Simulation summary

* W4SSe7 (No. 156), Se-site Br (Br_Se) (site 2 of 7), substitution level 1/21: PBE+D3(BJ) (remark: doubtful) net spin moment of the cell 0.182 μB, largest spin moment on one atom 0.030 μB
* pyrite FeS2 (Pa-3), (001) surface, 8.0 Å film: PBEsol (remark: doubtful) computed smallest direct gap 0.537 eV
* nickel germanide (NiGe) (No. 166): PBEsol lattice constant a 2.809 Å, lattice constant c 11.21 Å, density 8.541 g/cm³, mean distance to the nearest neighbour 2.474 Å, shortest distance between two atoms 2.474 Å
* NiPtGeSi (110) (No. 25), d_slab = 9.5 Å: PBE computed band gap 0.00 eV